Simulation summary

Ag solute at the (11-22)[1-100] symmetrical tilt grain boundary in hcp Ru, substituting for Ru 1.2 Å from the boundary plane, one solute atom per 0.95 nm² | r2SCAN (remark: this method missed its lab check) | energy of the segregated solute minus that of the solute on a substitutional site in bulk Ru: -0.25 eV